Simulation summary

When Fe2Ni3 in I4/mmm, #139 is calculated with r²SCAN, the weighted surface energy γ̄ (Wulff shape) is 2.44 J/m^2, the equilibrium crystal shape (ECS) flatness is 1.01, the crystal elongation from the Wulff construction is 1, the sphericity (Wulff construction) is 0.96 and the E_form (5 nm NP) is 0.126 eV per atom.
We ran r²SCAN+rVV10 on Sc2Hf3Ge4 in Pnma, #62 and found that its weighted surface energy γ̄ (Wulff shape) is 1.77 J/m^2, its area fraction of the dominant facet family in the Wulff shape is 23.4 %, its equilibrium crystal shape (ECS) flatness is 1.05, its crystal elongation from the Wulff construction is 1.01, its sphericity (Wulff construction) is 0.95 and its E_form (5 nm NP) is -0.584 eV per atom.
When W2Al3Ge in C2, #5 is calculated with r²SCAN, the weighted surface energy γ̄ (Wulff shape) is 2.008 J/m^2, the area fraction of the dominant facet family in the Wulff shape is 24 %, the equilibrium crystal shape (ECS) flatness is 1.02, the crystal elongation from the Wulff construction is 1.04, the sphericity (Wulff construction) is 0.94 and the E_form (5 nm NP) is 0.157 eV per atom.
We ran r²SCAN on TbInGe2O7 in C2/c, #15 and found that its weighted surface energy γ̄ (Wulff shape) is 1.09 J/m^2, its area fraction of the dominant facet family in the Wulff shape is 34 %, its equilibrium crystal shape (ECS) flatness is 1.25, its crystal elongation from the Wulff construction is 1.006, its sphericity (Wulff construction) is 0.91 and its E_form (5 nm NP) is -2.204 eV per atom.
When ScMoO4 in P-1, #2 is calculated with r²SCAN, the weighted surface energy γ̄ (Wulff shape) is 0.975 J/m^2, the area fraction of the dominant facet family in the Wulff shape is 21 %, the equilibrium crystal shape (ECS) flatness is 1.12, the crystal elongation from the Wulff construction is 1.31, the sphericity (Wulff construction) is 0.91 and the E_form (5 nm NP) is -2.716 eV per atom.
When MgGa2GeN4 in Pmn2_1, #31 is calculated with r²SCAN, the weighted surface energy γ̄ (Wulff shape) is 1.99 J/m^2, the area fraction of the dominant facet family in the Wulff shape is 36 % and the equilibrium crystal shape (ECS) flatness is 1.06.
We ran r²SCAN+rVV10 on La3B2N4 in Immm, #71 and found that its weighted surface energy γ̄ (Wulff shape) is 1.43 J/m^2, its area fraction of the dominant facet family in the Wulff shape is 40 %, its equilibrium crystal shape (ECS) flatness is 1.06, its crystal elongation from the Wulff construction is 1.2, its sphericity (Wulff construction) is 0.93 and its E_form (5 nm NP) is -1.412 eV per atom.
We ran r²SCAN+rVV10 on NaZr3Te6 in P-31m, #162 and found that its weighted surface energy γ̄ (Wulff shape) is 0.389 J/m^2, its area fraction of the dominant facet family in the Wulff shape is 35 %, its equilibrium crystal shape (ECS) flatness is 1.93, its crystal elongation from the Wulff construction is 1, its sphericity (Wulff construction) is 0.85 and its E_form (5 nm NP) is -0.980 eV per atom.
When Hg6Tl in R-3, #148 is calculated with r²SCAN+rVV10, the weighted surface energy γ̄ (Wulff shape) is 0.444 J/m^2, the area fraction of the dominant facet family in the Wulff shape is 37 %, the equilibrium crystal shape (ECS) flatness is 1, the crystal elongation from the Wulff construction is 1.04, the sphericity (Wulff construction) is 0.96 and the E_form (5 nm NP) is 0.062 eV per atom.
We ran r²SCAN on LaCu3Si2 in P6/mmm, #191 and found that its weighted surface energy γ̄ (Wulff shape) is 1.052 J/m^2, its equilibrium crystal shape (ECS) flatness is 1, its crystal elongation from the Wulff construction is 1.05, its sphericity (Wulff construction) is 0.95 and its E_form (5 nm NP) is -0.152 eV per atom.
We ran r²SCAN on Ca2Mn3O8 in C2/m and found that its weighted surface energy γ̄ (Wulff shape) is 1.13 J/m^2, its area fraction of the dominant facet family in the Wulff shape is 39 %, its equilibrium crystal shape (ECS) flatness is 1.168, its crystal elongation from the Wulff construction is 1.19, its sphericity (Wulff construction) is 0.92 and its E_form (5 nm NP) is -2.417 eV per atom.
When BiSc4Se3 in Pmmm, #47 is calculated with PBEsol, the weighted surface energy γ̄ (Wulff shape) is 0.419 J/m^2, the area fraction of the dominant facet family in the Wulff shape is 65 %, the equilibrium crystal shape (ECS) flatness is 1.07, the crystal elongation from the Wulff construction is 1.01, the sphericity (Wulff construction) is 0.81 and the E_form (5 nm NP) is -1.318 eV per atom.
We ran r²SCAN+rVV10 on Ag3TeS in P-3, #147 (remark: with most of the surface rearranged) and found that its weighted surface energy γ̄ (Wulff shape) is 0.54 J/m^2, its equilibrium crystal shape (ECS) flatness is 1.069, its crystal elongation from the Wulff construction is 1, its sphericity (Wulff construction) is 0.95 and its E_form (5 nm NP) is 0.031 eV per atom.
We ran r²SCAN+rVV10 on Cd2TeSe in I-42d, #122 and found that its weighted surface energy γ̄ (Wulff shape) is 0.41 J/m^2, its area fraction of the dominant facet family in the Wulff shape is 63 %, its equilibrium crystal shape (ECS) flatness is 1.004, its crystal elongation from the Wulff construction is 1, its sphericity (Wulff construction) is 0.91 and its E_form (5 nm NP) is -0.510 eV per atom.
We ran PBEsol on Al8Sb7N in F-43m and found that its weighted surface energy γ̄ (Wulff shape) is 0.42 J/m^2, its equilibrium crystal shape (ECS) flatness is 1, its crystal elongation from the Wulff construction is 1, its sphericity (Wulff construction) is 0.94 and its E_form (5 nm NP) is 0.014 eV per atom.
We ran r²SCAN on Pt5Cu in C2/m, #12 and found that its weighted surface energy γ̄ (Wulff shape) is 1.77 J/m^2, its equilibrium crystal shape (ECS) flatness is 1.012, its crystal elongation from the Wulff construction is 1.02, its sphericity (Wulff construction) is 0.92 and its E_form (5 nm NP) is 0.146 eV per atom.